{"formula": "Ag3TeSe2SF", "sg": "Cm", "xc": "DFT (LDA)", "remark": "doubtful: it includes the strain energy of another functional's geometry", "alloy formation enthalpy from the R3m parent compounds Ag3TeS3F and Ag3TeSe3F [meV per atom]": -1.706}